Calculated properties

Within r2SCAN, A-type dysprosium sesquioxide is found to have a hole polaron level above the VBM of 1.33 eV and a self-trapping energy EST of a hole of 0.339 eV.

lithium beryllium silicate (space group I-4, no. 82) was studied in r2SCAN, where its hole polaron level above the VBM equals 2.54 eV and its self-trapping energy EST of a hole equals 1.00 eV.

LaMoO5 (space group P2_1/c, no. 14) was studied in r2SCAN, where its hole polaron level above the VBM equals 2.63 eV and its self-trapping energy EST of a hole equals 1.42 eV.

Within r2SCAN, TiSi2O6 (space group C2/c, no. 15) is found to have a hole polaron level above the VBM of 2.20 eV and a self-trapping energy EST of a hole of 0.725 eV.